DFT results

Formula, Space group, System, Method, Remark, Result
ordered VSnS2.5Se1.5, "Pm, #6", "Se-site As (As_Se) (site 2 of 3), on 1 of 6 sublattice sites", vdW-DF2, "doubtful: the cells may differ in a second way, such as a distortion that only some of them made, so their differences needn't come from the stated change", D(E) averaged from about 0.4 eV below to about 0.4 eV above EF 0.472 states/eV per atom; spin polarization near EF 50.51 %
B20 NiSi, P213, "Cu substituting for Ni, 1 in 16", DFT (r2SCAN), "doubtful: the average over energy may be far from the value at the Fermi level itself, and can even change the other way", D(E) averaged from about 0.4 eV below to about 0.4 eV above EF 0.353 states/eV per atom
L12 Fe3Ga, Pm-3m, "Cd substituting for Ga, 1 in 8", DFT (r2SCAN), -, D(E) averaged from about 0.4 eV below to about 0.4 eV above EF 0.510 states/eV per atom; spin polarization near EF -49.48 %; total spin moment per cell 58.84 Bohr magnetons; highest spin magnetic moment among all atomic sites 2.650 Bohr magnetons
Au4Zn3In, P4/mmm, "neutral Zn vacancy (site 2 of 3), 32-atom cell", AM05, -, D(E) averaged from about 0.4 eV below to about 0.4 eV above EF 0.281 states/eV per atom